An O atom (bonded to 3 In; 3.38 Å from the defect) at interstitial H (charge -1; as H on metal; nearest metals Ga at 1.6 Å, In at 2.9 Å, In at 3.1 Å, Zn at 3.2 Å and In at 3.3 Å) in amorphous InGaZnO_x (In/Ga/Zn molar ratio 10/1/1) was studied in LAK on r2SCAN geometries (remark: such values missed their lab check; a learned potential made the glass; the structure isn't a minimum in HSE06; usually not the lowest form at this charge), where its quadrupole coupling C_Q of ¹⁷O equals 2.91 MHz. Within LAK on r2SCAN geometries, an O atom (bonded to 2 Ga and 1 Zn; 3.05 Å from the defect) at interstitial H (charge +1; as a hydroxyl; nearest metals Zn at 2.5 Å, Ga at 2.5 Å, Ga at 2.6 Å, Zn at 2.6 Å and Ga at 2.7 Å) in amorphous In-Ga-Zn oxide (In:Ga:Zn = 1:4:1) (remark: such values missed their lab check; a learned potential made the glass) is found to have a quadrupole coupling C_Q of ¹⁷O of 5.37 MHz. Within HSE06 on r2SCAN geometries, an O atom (neighbours Ga at 1.92 Å (which has 3 O), Zn at 1.92 Å (4 O), Zn at 2.11 Å (4 O), Zn at 2.16 Å (5 O); 2.72 Å from the defect) at an O vacancy holding one H (charge -1; as H on metal; the missing O was bonded to 1 Ga and 2 Zn; nearest metals Ga at 1.5 Å, Zn at 1.5 Å, Zn at 1.9 Å, Zn at 3.1 Å and Zn at 3.2 Å) in Ga-Zn-O in the amorphous phase (Ga:Zn at. ratio 1:5) (remark: such values missed their lab check; a learned potential made the glass; it may ionize in a larger cell; metals trap two of the electrons, and in HSE06 such forms are almost never as stable as charge +1) is found to have a quadrupole coupling C_Q of ¹⁷O of 2.15 MHz and a field-gradient asymmetry η of 0.56. Within LAK on r2SCAN geometries, an O atom (bonded to 4 In; 2.98 Å from the defect) at an O vacancy (charge 0; the missing O was bonded to 4 In; nearest metals In at 1.7 Å, In at 2.4 Å, In at 2.5 Å, In at 2.8 Å and Zn at 3.7 Å) in In-Zn-O in the amorphous phase (In:Zn at. ratio 2:1) (remark: such values missed their lab check; a learned potential made the glass; includes a lasting rearrangement of the glass) is found to have a quadrupole coupling C_Q of ¹⁷O of 2.59 MHz. An O atom (bonded to 1 In, 1 Ga and 1 Zn; 2.99 Å from the defect) at interstitial H (charge -1; as a hydroxyl; nearest metals Zn at 2.6 Å, In at 2.6 Å, Ga at 2.6 Å, Zn at 2.6 Å and Ga at 2.7 Å) in amorphous InGaZnO_x (In/Ga/Zn molar ratio 5/1/3) was studied in r2SCAN meta-GGA (remark: such values missed their lab check; a learned potential made the glass; it may ionize in a larger cell; metals trap two of the electrons, and in HSE06 such forms are almost never as stable as charge +1; includes a lasting rearrangement of the glass), where its quadrupole coupling C_Q of ¹⁷O equals 5.09 MHz and its field-gradient asymmetry η equals 0.67. Within LAK on r2SCAN geometries, an O atom (bonded to 1 In and 3 Zn; 3.56 Å from the defect) at an O vacancy holding one H (charge +1; as H on metal; the missing O was bonded to 4 Zn; nearest metals Zn at 1.9 Å, Zn at 1.9 Å, Zn at 2.0 Å, Zn at 2.5 Å and Zn at 3.5 Å) in amorphous In-Zn oxide (In:Zn = 1:2) (remark: such values missed their lab check; a learned potential made the glass) is found to have a quadrupole coupling C_Q of ¹⁷O of -1.38 MHz. Within r2SCAN meta-GGA, an O atom (bonded to 1 In, 1 Ga and 2 Zn; 3.35 Å from the defect) at an O vacancy (charge 0; the missing O was bonded to 1 In, 1 Ga and 1 Zn; nearest metals Ga at 1.6 Å, Zn at 1.6 Å, In at 1.9 Å, Ga at 3.5 Å and Ga at 3.6 Å) in amorphous phase of InGaZnO₄ (3 K/ps quench) (remark: such values missed their lab check; a learned potential made the glass) is found to have a quadrupole coupling C_Q of ¹⁷O of 2.59 MHz and a field-gradient asymmetry η of 0.47. Within LAK on r2SCAN geometries, an O atom (bonded to 3 In and 1 Ga; 2.26 Å from the defect) at interstitial H (charge -1; as a hydroxyl; nearest metals In at 2.4 Å, Ga at 2.6 Å, In at 2.6 Å, In at 2.7 Å and In at 2.8 Å) in In-Ga-O in the amorphous phase (In:Ga at. ratio 3:1) (remark: such values missed their lab check; a learned potential made the glass; it may ionize in a larger cell; metals trap two of the electrons, and in HSE06 such forms are almost never as stable as charge +1) is found to have a quadrupole coupling C_Q of ¹⁷O of -1.45 MHz. An O atom (bonded to 1 In and 3 Zn; 2.87 Å from the defect) at an O vacancy (charge +2; the missing O was bonded to 2 In and 2 Zn; nearest metals Zn at 2.0 Å, In at 2.4 Å, Zn at 2.6 Å, In at 2.9 Å and Zn at 3.3 Å) in amorphous In-Zn oxide (In:Zn = 1:5) was studied in r2SCAN meta-GGA (remark: such values missed their lab check; a learned potential made the glass), where its quadrupole coupling C_Q of ¹⁷O equals -3.08 MHz and its field-gradient asymmetry η equals 0.28. Within r2SCAN meta-GGA, an O atom (bonded to 3 In; 2.33 Å from the defect) at an O vacancy with one H 2.8 Å away (charge -1; as H on metal; the missing O was bonded to 3 In; the metals nearest to the vacant site are In at 1.5 Å, In at 1.9 Å, In at 2.3 Å, In at 2.8 Å and In at 3.4 Å) in In-Zn-O in the amorphous phase (In:Zn at. ratio 5:1) (remark: such values missed their lab check; a learned potential made the glass; metals trap two of the electrons, and in HSE06 such forms are almost never as stable as charge +1) is found to have a quadrupole coupling C_Q of ¹⁷O of 5.37 MHz and a field-gradient asymmetry η of 0.30. An O atom (bonded to 2 Ga and 1 Zn at 1.81 to 1.93 Å) in amorphous In-Ga-Zn oxide (In:Ga:Zn = 1:3:2) (defect-free, quenched sample 6) was studied in HSE06 on r2SCAN geometries (remark: such values missed their lab check; a learned potential made the glass), where its quadrupole coupling C_Q of ¹⁷O equals 5.24 MHz. Within HSE06 on r2SCAN geometries, an O atom (bonded to 2 In and 2 Zn; 3.06 Å from the defect) at an O vacancy with one H 3.6 Å away (charge -1; as H on metal; the missing O was bonded to 1 In, 2 Ga and 1 Zn; the metals nearest to the vacant site are Ga at 1.3 Å, In at 1.7 Å, Zn at 2.7 Å, Ga at 3.1 Å and Zn at 3.3 Å) in amorphous InGaZnO_x (In/Ga/Zn molar ratio 2/1/3) (remark: such values missed their lab check; a learned potential made the glass; metals trap two of the electrons, and in HSE06 such forms are almost never as stable as charge +1; the sign means little, as η is near 1) is found to have a quadrupole coupling C_Q of ¹⁷O of -2.07 MHz.